When a titanium-on-silicon substitution complexed with the nitrogen interstitial in 4H-SiC (4H polytype, charge 0, spin 1/2, on the quasi-cubic site of Si, about Cs symmetry, nucleus: Si with 4 C at 1.85 to 1.90 Å, 4.14 Å from the atom with the most spin, mean of 2 alike) is calculated with DFT-HSE06 (remark: the isotropic part lacks core polarization), the isotropic part of the ²⁹Si hyperfine tensor is -9.20 MHz and the axial component b of the ²⁹Si hyperfine tensor (A∥ = a + 2b) is -1.52 MHz.
We ran DD-PBE0 on HSE06 geometries on Se on Si's site next to interstitial O in diamond cubic Si (space group Fd-3m) (charge +1, spin 1/2, about Cs symmetry, nucleus: Si with 4 Si at 2.35 to 2.37 Å, 5.82 Å from the atom with the most spin, mean of 2 alike) (remark: probably depends on the cell's size; the isotropic part lacks core polarization) and found that its isotropic part of the ²⁹Si hyperfine tensor is -17.9 MHz and its axial component b of the ²⁹Si hyperfine tensor (A∥ = a + 2b) is -0.52 MHz.